oxygen vacancy near the a-Al2O3/a-InGa3Zn2O8 interface (6.7 Å into the amorphous InGa3Zn2O8 from interface 2, total charge +2, reaction: H in the O vacancy + H on a nearby anion → the vacancy + H2) was studied in hybrid DFT (HSE06) (remark: one path at one site in one model; not checked against measurements), where its E_TS − E_FS equals 0.19 eV. Within PBEsol on rescaled r2SCAN geometries, a free-standing 0.81 nm diameter [111] nanowire of Ir (Fm-3m) (24 atoms per repeat) (remark: not checked against measurements) is found to have an excess energy with respect to bulk at 0 K of 1.536 eV atom⁻¹ and an excess energy per unit nominal surface area at 0 K of 3.52 J m-2. Within DFT (r2SCAN), a single O atom inserted into amorphous Al60Ti40 (no ZPVE, mean of per-cell values) (remark: not checked against measurements; for H in metallic glasses such barriers are mostly above the measured ones; a learned potential made the glass) is found to have an E_a per atom for permeation from triplet O2(g) of -3.09 eV and a diffusion barrier of 1.81 eV. A free-standing (110) nanofilm (thickness 2.23 nm) of Mo (Im-3m) (10-atomic-layer-thick film) was studied in PBEsol on rescaled r2SCAN geometries, where its N(E_F) equals 0.703 states/(eV atom). gaseous NiF(acac) (name: (acetylacetonato)fluoronickel) was studied in B2GP-PLYP-D3(BJ)//ωB97X-D3(BJ) (remark: not checked against measurements; the double hybrid and the other functionals disagree; spin-contaminated; an electronic state is unsure), where its vertical electron affinity equals 0.16 eV. Within r2SCAN on HSE06 geometries, W on In's site next to a vacancy of In in InGaZnO4 (P2/m) (Ga and Zn ordered in rows, charge +2, spin 1, on the In site with 6 O at a mean 2.19 Å and the In site with 6 O at a mean 2.19 Å, about C2 symmetry, nucleus: Zn with 5 O at 1.95 to 2.18 Å, 2.04 Å from the atom with the most spin, mean of 2 alike) (remark: the isotropic part lacks core polarization) is found to have an isotropic hyperfine coupling constant of ⁶⁷Zn of -17.2 MHz and a ⁶⁷Zn anisotropic hyperfine constant b (A∥ = a + 2b) of 2.85 MHz. Aniline adsorbed on SiO2(101) (α-cristobalite, OCH3 coverage 4.9 nm⁻²) (1.63 nm² surface unit cell) was studied in transition-state theory on HSE06-D3(BJ)//r2SCAN+rVV10 (remark: not checked against measurements), where its E_a(molecular desorption, 250 °C) in the Arrhenius rate law equals 0.54 eV, its log10[k_des,mol (s⁻¹)] at 150 °C equals 10.4, its log10[k_des,mol (s⁻¹)] at 250 °C equals 11.7, its log10[k_des,mol (s⁻¹)] at 350 °C equals 12.5 and its log10[k_des,mol (s⁻¹)] at 450 °C equals 13.1. Within BEEF-vdW on rev-vdW-DF2 geometries, an ordered monolayer of the thiol C10H5F17S (R-SH → RS* + ½ H2, R = 1H,1H,2H,2H-perfluorodecyl) on bare Au(111) (2.29 molecules per nm², 1 per cell) (remark: not checked against measurements; without the metal adatoms that real thiolates bind; without the herringbone reconstruction) is found to have a monolayer formation energy per molecule from the uncoated substrate and the vapor (negative values favorable) of -0.90 eV. Within r2SCAN+rVV10, wurtzite-type Al0.67Sc0.33N containing Hf at 18.8% of cation sites and charge-balancing cation vacancies at 6.25% of cation sites (stress-free, Al20Sc16Hf9N48 SQS supercell, one configuration) is found to have a static k value perpendicular to the c-axis at fixed strain of 10.81 and a static dielectric constant along c at fixed strain of 30.98. ZrO2:Ca (Pca2₁, 3.12% cation-site substitution, 1.56% of O sites vacant for charge balance) ((111) film, in-plane biaxial strain 0%, a single quasi-random Zr31CaO63 configuration, best (lowest) unconstrained path found for reversing P in 32 f.u.) was studied in DFT (PBEsol) (remark: not checked against measurements), where its ferroelectric switching barrier equals 26.8 meV per formula unit. Within a mean-field microkinetic model on RPBE//rev-vdW-DF2 (worse than guessing on published processes), thermal ALD of CoSi on Co/Si-terminated CoSi(100) from Co(acac)3, then SiH3Cl (doses: 10 Pa for 2 s then 100 Pa for 10 s, with 5 s purges, acac: acetylacetonate) (remark: this model missed its lab check; the model has no sink for the precursor's carbon, so any that stays limits growth; no growth of CoSi; that may be false, as this functional puts deposition too far uphill) is found to have a net areal density of Co atoms added per cycle at 400 °C of 0.00 atoms/nm² and a net areal density of Si atoms added per cycle at 400 °C of 0.00 atoms/nm². Within r2SCAN+rVV10, one HF molecule on free-standing monolayer h-BN with a triangular nine-atom hole (six B and three N) whose 9 rim atoms each carry one H (remark: r2SCAN+rVV10 missed its lab check on the few such cases measured; a lower path may be missing) is found to have a barrier to pass through the sheet from its deepest physisorption well of 0.36 eV and a barrier height from the potential well within the aperture to the top of the permeation energy profile of 0.36 eV. F-doped β-Ga2O3 (C2/m, 2.78% of O sites substituted, 1.6×10²¹ cm⁻³) (periodic neutral impurity centers of C_s symmetry, first shell of 3 Ga with 1 in tetrahedral coordination, pristine r2SCAN lattice vectors, non-SOC calculation) was studied in DFT (r2SCAN) (remark: not checked against measurements; another form is close in energy, and other methods may prefer it), where its VBM energy of the doped crystal relative to the pristine VBM, after alignment at the host cores equals -0.048 eV, its unfolded weight at the valence band edge E_v equals 93 %, its fluorine character of the valence band edge equals 0.1 %, its host-core-aligned shift of the conduction band minimum (CBM) with doping equals -0.138 eV, its Bloch spectral weight of the CB edge equals 99 % and its F character at the bottom of the conduction band equals 0.8 %. Within RPBE//rev-vdW-DF2, cyclo[CCH2CH2CHCHCH2CH2CH]* + O* → cyclo[CCH2CH2CHCHCHCH2CH]* + OH* on Rh(211) (remark: not checked against measurements) is found to have a reaction energy relative to isolated adsorbed species, without coadsorbate interactions of -0.29 eV. An O atom (bonded to 1 In and 3 Zn; 3.62 Å from the defect) at interstitial H (charge -1; as a hydroxyl; nearest metals Ga at 2.5 Å, Zn at 2.7 Å, In at 2.8 Å, Ga at 3.4 Å and Zn at 3.6 Å) in amorphous In-Ga-Zn-O (In:Ga:Zn = 1:1:4) was studied in HSE06 on r2SCAN geometries (remark: such values missed their lab check; a learned potential made the glass; metals trap two of the electrons, and in HSE06 such forms are almost never as stable as charge +1; includes a lasting rearrangement of the glass), where its oxygen-17 quadrupolar coupling C_Q equals 2.46 MHz. Within r2SCAN+rVV10, the band of the symmetric Si-Cl stretch of Cl bonded to Si (one mode per cell) at the reacting site after the step SiH2Cl2(g) → SiHCl2* + H* (at two bonded surface atoms (bare Ge and bare Ge)) on otherwise H-saturated Ge(110) surface (1.4 nm² supercell) (remark: the product may have lower forms) is found to have a vibrational frequency in the harmonic approximation of 517 1/cm and a harmonic vibrational frequency upon H-to-D isotopic substitution of 507 1/cm. Within r2SCAN+rVV10 with spin–orbit coupling, the C_S/V_S complex (vacancy on the opposite side of the layer) in free-standing monolayer 2H-WS2 (remark: such values missed their lab check) is found to have an acceptor ionization energy (-/0) of 1.51 eV, a (-/0) acceptor level below the conduction band of 0.20 eV and a vacuum-referenced (0/-1) charge transition level of -4.21 eV. the Re + Pt system (two neutral atoms in free space) (lowest state identified, spin-unrestricted SCF) was studied in scalar-relativistic r2SCAN, where its total spin squared ⟨S²⟩ at an interatomic distance of 0.45 Å equals 0.75, its total spin squared ⟨S²⟩ at an interatomic distance of 0.5 Å equals 3.76, its total spin squared ⟨S²⟩ at an interatomic distance of 0.6 Å equals 3.76, its total spin squared ⟨S²⟩ at an interatomic distance of 0.7 Å equals 8.76, its total spin squared ⟨S²⟩ at an interatomic distance of 0.8 Å equals 8.76 and its total spin squared ⟨S²⟩ at an interatomic distance of 0.9 Å equals 8.76. Within r2SCAN+rVV10, Ge-alloyed polar Pca2₁ Hf0.5Zr0.5O2 with Ge on 9.38% of cation sites (mechanically free, single Zr15Hf14Ge3O64 SQS, monodomain, long axis as 1, polarization as 3, sign of P taken from the fluorite reference) (remark: not checked against measurements) is found to have a d33,f with in-plane substrate clamping, along c of -5.09 pm/V. Within B2GP-PLYP-D3(BJ)//ωB97X-D3(BJ), the dissociative (e,2e) reaction of gas-phase VOCl leading to neutral VCl and the O⁺ ion (remark: not checked against measurements) is found to have an E_th (thermochemical, 0 K) of 20.34 eV. Within transition-state theory on r2SCAN+rVV10, the reaction Ru(dmbd)(CO)3 → C9H9O3Ru* + H* (by C-H scission; Ru(dmbd)(CO)3 = tricarbonyl(2,3-dimethylbutadiene)ruthenium) at a full inhibitor layer of trimethoxy(propyl)silane (bound by Si(nPr)(OMe)3 → SiC6H15O3* + ½ H2; 1.9 per nm²) on clean Ru(0001) (cell footprint 1.57 nm², gas pressure set to 10 Pa) (remark: not checked against measurements; an unconfirmed saddle; the inhibitors move aside, over an unknown barrier; with estimated vibrations) is found to have a k_B T² d ln k/dT for the reaction from the adsorbed state at 250 °C of 1.40 eV, a log10 of the pre-exponential factor for the reaction from the adsorbed state in s⁻¹ at 250 °C of 11.7, a log10 k_fwd (k_fwd in s⁻¹, adsorbed reactant) at 250 °C of -1.7, a log10(k_rev/s⁻¹) at 250 °C of 5.1 and a log10 of the reactive sticking probability at 250 °C of -15.8. Within r2SCAN ΔSCF on r2SCAN+rVV10 geometries, a surface In atom (bonded to 5 O, and to O of the adsorbate; 1.7 Å below the adsorbate-free surface's top heavy atom; one of 3 alike) beside the adsorbed product of the step OH* + MeSO3H → O3SMe* + H2O on hydroxylated bixbyite In2O3(111) surface with 3.4 bridging OH groups per nm² (coverage 0.56 × 10¹⁴ cm⁻²) (remark: its lab check passed, but had no case like this; the product may have lower forms) is found to have an E_B(In 3d5/2) − E_B(substrate In 3d5/2) of 0.38 eV, a ΔBE_initial(In 3d5/2) vs. substrate peak of 0.29 eV and an In 3d5/2 core-level shift from the substrate line (final-state part only) of 0.09 eV. gaseous MoO(NH2)2⁺ (doublet, cation of: diamidooxomolybdenum) was studied in ωB97X-D3(BJ), where its ZPE equals 1.503 eV, its lowest harmonic frequency equals 70 1/cm and its largest harmonic wavenumber equals 3594 1/cm. Within r2SCAN+rVV10, a freestanding (001)-oriented film of θ-phase Al2O3 (C2/m, 6 cation layers thick) (indices based on a 11.8 × 2.9 × 5.6 Å unit cell, 2×1 supercell, coverage of 2 H2O per 34 Å² on each side) (remark: not checked against measurements; sensitive to the arrangement of H) is found to have a size of the vacuum-level shift from one face to the other of 0.00 eV and an ionisation potential shift relative to the clean slab (measured from the bulk valence band maximum, averaged over the two faces) of -1.21 eV. the gas-phase dissociation MoCp2Cl → MoCp2 + Cl was studied in r2SCAN-D4//ωB97X-D3(BJ) (remark: not checked against measurements), where its 0 K bond dissociation energy equals 3.56 eV. Within hybrid DFT (HSE06), a pair made of a vacancy on the Sn sublattice and O-site F in cassiterite (SnO2) (ground-state configuration in each charge state) (remark: not checked against measurements) is found to have a lowest diagonal component of the elastic dipole tensor in its principal axes, for charge state -3 and a Fermi level at the valence band edge (positive if it swells the crystal) of 7.8 eV, a middle of the three eigenvalues of the elastic dipole P, charge state q = -3, Fermi level pinned at the VBM, P > 0 for expansion of 11.1 eV and a highest elastic dipole principal value for the defect with charge -3, Fermi level at the top of the valence band (expansion positive) of 14.5 eV. the first intermediate in the aqueous cleavage of the Si-O bond of Si(OH)F2-OSiH3 (a cluster model of SiO2) by two HF (3 further explicit waters, etchant at 1 mol/L, its parts already together, associative path; at this point: adduct) was studied in B3LYP-D4/C-PCM, where its length of the Si–O bond to the leaving group equals 1.669 Å. Within CCSD(T)//ωB97X-D3(BJ), the formation of the POCl2⁺/Cl⁻ ion pair in electron collisions with free POCl3 molecules (remark: not checked against measurements) is found to have an E_th (thermochemical, 0 K) of 8.99 eV. Within r2SCAN-D4//PBE0-D3(BJ), the gas-phase reaction SnCl3(OiPr) → SnCl2(OiPr) + Cl is found to have a bond dissociation enthalpy (BDE) at 298 K of 341.7 kJ mol⁻¹. the gas-phase dissociative electron attachment e⁻ + 1-C6H12 → nPr⁻ + allyl (parent molecule: 1-hexene, allyl: allyl radical) was studied in r2SCAN-D4//ωB97X-D3(BJ) (remark: not checked against measurements), where its E_th (thermochemical, 0 K) equals 2.87 eV. A pair made of C-site O and a C antisite on the Si site in 4H-SiC (4H polytype, charge +2, Cs symmetry, local vibrational mode: the 2nd highest of 2) was studied in PBEsol at r2SCAN's lattice (remark: may lie within the host's longitudinal optical band), where its vibrational frequency in the harmonic approximation equals 1027 1/cm. gaseous HfCl2(OH)2⁻ (doublet, anion of: dichlorodihydroxohafnium) was studied in ωB97X-D3(BJ), where its ZPE equals 0.730 eV, its lowest harmonic frequency equals 48 1/cm and its largest harmonic wavenumber equals 3950 1/cm.